Calculated properties

HSE06 run on SrIn2As2 (strontium indium arsenide) in P6_3/mmc, hexagonal finished: formation energy = -0.7 eV per atom
r2SCAN+rVV10 run on graphite (carbon) in P6_3/mmc, hexagonal finished: formation energy = 0.0 eV per atom; vs experimental value: C (diamond, Fd-3m): formation enthalpy = 1.895 kJ/mol (298 K, relative to graphite)
r2SCAN run on Sr2Cu2NpS5 in C2/m finished: formation energy = -1.7 eV per atom
r2SCAN run on Zr8C4N3 in C2/m, monoclinic finished: formation energy = -1.4 eV per atom
r2SCAN run on NdBiO3 (neodymium bismuth oxide) in R3c, rhombohedral finished: formation energy = -2.4 eV per atom
PBEsol run on Zr5CuIn3 intermetallic in P6_3/mcm, hexagonal finished: formation energy = -0.3 eV per atom
PBE0 run on cubic perovskite PZO finished: formation energy = -2.5 eV per atom
r2SCAN+rVV10 run on CsTl3Sn intermetallic in Cmcm, orthorhombic finished: formation energy = -0.2 eV per atom